Calculated properties

Task: estimate the B3LYP-D4/C-PCM with no outer waters result for [Sb(OH)$_3$] in water (S = 0 state in trigonal-pyramidal geometry).
Answer: O-H bond length of the most positive H 0.972 Å, zero-point energy 98.9 kJ/mol, harmonic wavenumber of the symmetric stretch of the bonds to Sb 568 cm-1 and coordination number of Sb 3

Task: estimate the B3LYP-D4/C-PCM with no outer waters result for aqueous [In(HO2)2(H2O)5]⁺ (capped octahedral, singlet, ligand bound by 2 O, protonated at O ×2; ligand, in any protonation state: peroxide).
Answer: O-H bond length of the most positive H 0.972 Å, zero-point energy 412.5 kJ/mol and coordination number of In 7

Task: estimate the B3LYP-D4/C-PCM with no outer waters result for [Co(NO$_3$)(H$_2$O)$_5$]²⁺ in aqueous solution (octahedral, singlet, ligand bound by 1 O; ligand, in any protonation state: nitrate).
Answer: O-H bond length of the most positive H 0.976 Å, zero-point energy 387.7 kJ/mol and coordination number of Co 6

Q: What does B3LYP-D4/C-PCM with no outer waters give for [VO(OH)$_2$(H$_2$O)$_2$] in water (trigonal bipyramidal, doublet)?
A: The O-H bond length of the most positive H is 0.972 Å, the zero-point energy is 208.7 kJ/mol and the coordination number of V is 5.

Q: What does B3LYP-D4/C-PCM with no outer waters give for aqueous-phase [HfCl(OH)$_2$(H$_2$O)$_4$]+ (singlet complex with a pentagonal-bipyramidal structure)?
A: The O-H bond length of the most positive H is 0.971 Å, the zero-point energy is 327.5 kJ/mol and the coordination number of Hf is 7.

Task: estimate the B3LYP-D4/C-PCM with no outer waters result for [Ta(O$_2$)$_2$(OH)(H$_2$O)$_3$] in water (distorted dodecahedral, singlet, ligand bound by 4 O; ligand, in any protonation state: peroxide).
Answer: O-H bond length of the most positive H 0.973 Å, zero-point energy 260.6 kJ/mol and coordination number of Ta 8

Task: estimate the B3LYP-D4/C-PCM with no outer waters result for [Cu(C$_7$H$_5$O$_2$)(H$_2$O)$_2$] in water (T-shaped, singlet, ligand bound by 1 carboxyl O; ligand, in any protonation state: benzoate).
Answer: O-H bond length of the most positive H 0.972 Å, zero-point energy 401.0 kJ/mol and coordination number of Cu 3

Task: estimate the B3LYP-D4/C-PCM with no outer waters result for [NbOCl(OH)2(H2O)2] (solvent: water) (distorted octahedral, singlet).
Answer: O-H bond length of the most positive H 0.972 Å, zero-point energy 204.8 kJ/mol and coordination number of Nb 6

Task: estimate the B3LYP-D4/C-PCM with no outer waters result for [Zn(C$_7$H$_6$N$_2$)(H$_2$O)$_5$]²⁺ in aqueous solution (octahedral, singlet, ligand bound by 1 ring N, protonated at ring N; ligand, in any protonation state: benzimidazole).
Answer: O-H bond length of the most positive H 0.971 Å, zero-point energy 637.3 kJ/mol and coordination number of Zn 6

Task: estimate the B3LYP-D4/C-PCM with no outer waters result for [Ti(C$_2$H$_3$O$_2$)(OH)$_3$(H$_2$O)] in water (distorted octahedral, singlet, ligand bound by 2 carboxyl O; ligand, in any protonation state: acetate).
Answer: O-H bond length of the most positive H 0.971 Å, zero-point energy 296.7 kJ/mol and coordination number of Ti 6

Q: What does B3LYP-D4/C-PCM with no outer waters give for aqueous [VF2(H2O)4]⁺ (octahedral, triplet)?
A: The O-H bond length of the most positive H is 0.972 Å, the zero-point energy is 269.7 kJ/mol and the coordination number of V is 6.

Q: What does B3LYP-D4/C-PCM with no outer waters give for [WO$_2$(C$_6$H$_4$NO$_2$)(OH)(H$_2$O)] in water (distorted octahedral, singlet, ligand bound by 1 carboxyl O and 1 ring N; ligand, in any protonation state: picolinate)?
A: The O-H bond length of the most positive H is 0.971 Å, the zero-point energy is 362.1 kJ/mol and the coordination number of W is 6.

Q: What does B3LYP-D4/C-PCM with no outer waters give for aqueous [Fe(C2H3N3)(H2O)5]²⁺ (octahedral, quintet, ligand bound by 1 ring N, protonated at ring N; ligand, in any protonation state: 1,2,4-triazole)?
A: The O-H bond length of the most positive H is 0.971 Å, the zero-point energy is 478.5 kJ/mol and the coordination number of Fe is 6.

Task: estimate the B3LYP-D4/C-PCM with no outer waters result for [TeF(OH)$_3$(H$_2$O)] in water (distorted tetragonal pyramidal, singlet).
Answer: O-H bond length of the most positive H 0.971 Å, zero-point energy 168.5 kJ/mol and coordination number of Te 5

Task: estimate the B3LYP-D4/C-PCM with no outer waters result for [Mg(OH)$_2$(H$_2$O)$_4$] in water (six-coordinate, distorted octahedral, singlet spin state).
Answer: O-H bond length of the most positive H 0.970 Å, zero-point energy 316.6 kJ/mol and coordination number of Mg 6

Task: estimate the B3LYP-D4/C-PCM with no outer waters result for [Cu(SO$_3$)(H$_2$O)]− in water (linear, singlet, ligand bound by 1 S; ligand, in any protonation state: sulfite).
Answer: O-H bond length of the most positive H 0.973 Å, zero-point energy 95.4 kJ/mol and coordination number of Cu 2